Computed values

formula, space group, case, method, remark, result
NaCl (sodium chloride), Fm-3m, "tensile loading in the [100] direction, uniaxial stress state", r²SCAN, past the first instability in r2SCAN, Cauchy stress at 14.4% tensile strain 3.19 GPa; Cauchy stress at 15% tensile strain 3.21 GPa; Cauchy stress at 15.6% tensile strain 3.22 GPa; Cauchy stress at 16.2% tensile strain 3.23 GPa; Cauchy stress at 17.5% tensile strain 3.22 GPa; Cauchy stress at 20% tensile strain 3.14 GPa
Al3Sc, Pm-3m, "L12 structure, under a constant hydrostatic tension of 2 GPa, in tension along [111], other stresses relaxed, stress and strain counted from the hydrostatic state", RPBE, -, Cauchy stress at 15% tensile strain 11.1 GPa; Cauchy stress at 17.5% tensile strain 11.4 GPa; Cauchy stress at 20% tensile strain 11.5 GPa; Cauchy stress at 22.5% tensile strain 11.5 GPa; Cauchy stress at 25% tensile strain 11.5 GPa; Cauchy stress at 27.5% tensile strain 11.4 GPa
CoAl (cobalt aluminide), Pm-3m, "constant hydrostatic P = 4 GPa, tension ∥ [111], other σij relaxed, σ and ε referenced to the state under P alone", PBEsol, -, Cauchy stress at 1% tensile strain 3.70 GPa; Cauchy stress at 2.5% tensile strain 8.62 GPa; Cauchy stress at 5% tensile strain 15.4 GPa; Cauchy stress at 7.5% tensile strain 20.6 GPa; Cauchy stress at 10% tensile strain 24.6 GPa; Cauchy stress at 12.5% tensile strain 27.6 GPa
TaAl3, I4/mmm, "D022 structure, under a constant hydrostatic pressure of 4 GPa, in tension along [001], other stresses relaxed, stress and strain counted from the hydrostatic state", RPBE, -, Cauchy stress at 15% tensile strain 28.0 GPa
HfS2 (hafnium disulfide), P-3m1, "1T polytype, pulled in tension in the [10-10] direction, other stresses relaxed", rev-vdW-DF2, -, Cauchy stress at 1% tensile strain 1.33 GPa; Cauchy stress at 2.5% tensile strain 3.26 GPa; Cauchy stress at 5% tensile strain 6.24 GPa; Cauchy stress at 7.5% tensile strain 8.89 GPa; Cauchy stress at 10% tensile strain 11.2 GPa; Cauchy stress at 12.5% tensile strain 13.2 GPa
BAs, F-43m, "in uniaxial strain normal to (111), lateral lattice held", RPBE, -, Cauchy stress at 1.2% tensile strain 3.63 GPa; Cauchy stress at 3% tensile strain 8.58 GPa; Cauchy stress at 6% tensile strain 15.5 GPa; Cauchy stress at 9% tensile strain 20.6 GPa; Cauchy stress at 12% tensile strain 23.8 GPa; Cauchy stress at 14.2% tensile strain 24.6 GPa
BaSnO3 (barium stannate), Pm-3m, "cubic perovskite, uniaxial tension along [100], lateral stresses relaxed", r²SCAN, past the first instability in r2SCAN, Cauchy stress at 22.5% tensile strain 20.3 GPa; Cauchy stress at 25% tensile strain 20.2 GPa; Cauchy stress at 27.5% tensile strain 19.9 GPa; Cauchy stress at 30% tensile strain 19.5 GPa
TiN (titanium nitride), Fm-3m, "ordered alloy formed by replacing 1 out of every 8 N atoms with P, neutral Ti8N7P cell of symmetry Fm-3m, in tension along [100], other stresses relaxed", PBEsol, -, Cauchy stress at 1% tensile strain 5.02 GPa; Cauchy stress at 2.5% tensile strain 11.6 GPa; Cauchy stress at 5% tensile strain 20.1 GPa; Cauchy stress at 7.5% tensile strain 26.2 GPa; Cauchy stress at 10% tensile strain 30.2 GPa; Cauchy stress at 12.5% tensile strain 31.7 GPa
GeTe, R3m, "polar rhombohedral structure, in uniaxial strain normal to (0001), lateral lattice held", RPBE, -, Cauchy stress at 1.2% tensile strain 0.21 GPa; Cauchy stress at 3% tensile strain 0.46 GPa; Cauchy stress at 6% tensile strain 0.78 GPa; Cauchy stress at 6.8% tensile strain 0.79 GPa; Cauchy stress at 7.5% tensile strain 0.82 GPa; Cauchy stress at 9% tensile strain 0.88 GPa
Ni3Sn4, C2/m, "Ni3Sn4-type structure, axes b < c < a, β = 105°, in tension along [001], other stresses relaxed", RPBE, -, Cauchy stress at 10.6% tensile strain 5.29 GPa; Cauchy stress at 11.2% tensile strain 4.90 GPa; Cauchy stress at 12.5% tensile strain 1.52 GPa
Cu (copper), Fm-3m, "ordered alloy formed by replacing 1 out of every 16 Cu atoms with Al, Cu15Al (neutral, Im-3m), loaded in tension along [110] with the transverse and shear stresses relaxed", RPBE, -, Cauchy stress at 8.8% tensile strain 4.07 GPa; Cauchy stress at 10% tensile strain 3.58 GPa
MoSi2, P6222, "C40 structure, in tension along [10-10], other stresses relaxed", r²SCAN, "treated as a metal, though r2SCAN gives it a small gap", Cauchy stress at 13.9% tensile strain 25.7 GPa; Cauchy stress at 15% tensile strain 25.5 GPa; Cauchy stress at 16.2% tensile strain 25.0 GPa; Cauchy stress at 17.5% tensile strain 23.4 GPa
ZrB2 (zirconium diboride), P6/mmm, "structure type AlB2, tensile axis ∥ [2-1-10], other σij = 0", PBEsol, past the first instability in r2SCAN, Cauchy stress at 12.5% tensile strain 47.9 GPa; Cauchy stress at 15% tensile strain 53.1 GPa; Cauchy stress at 17.5% tensile strain 57.1 GPa; Cauchy stress at 20% tensile strain 60.0 GPa; Cauchy stress at 22.5% tensile strain 61.9 GPa; Cauchy stress at 25% tensile strain 62.7 GPa
Ge (germanium), Fd-3m, "ordered alloy formed by replacing 1 out of every 16 Ge atoms with Se, charge-neutral Ge15Se cell with F-43m symmetry, under [111] uniaxial tensile stress, remaining stresses zero", PBEsol, -, Cauchy stress at 15% tensile strain 9.80 GPa; Cauchy stress at 17.5% tensile strain 9.89 GPa; Cauchy stress at 20% tensile strain 9.87 GPa; Cauchy stress at 22.5% tensile strain 9.18 GPa
TiAl (titanium aluminide), P4/mmm, "L10, [001] uniaxial tension superposed on 2 GPa hydrostatic tension, other stresses relaxed, stress and strain zeroed at the hydrostatic state", r²SCAN, -, Cauchy stress at 1% tensile strain 1.29 GPa; Cauchy stress at 2.5% tensile strain 3.21 GPa
Hf (hafnium), P63/mmc, "tensile loading in the [2-1-10] direction, uniaxial stress state", PBEsol, -, Cauchy stress at 6.8% tensile strain 5.19 GPa; Cauchy stress at 7.5% tensile strain 5.10 GPa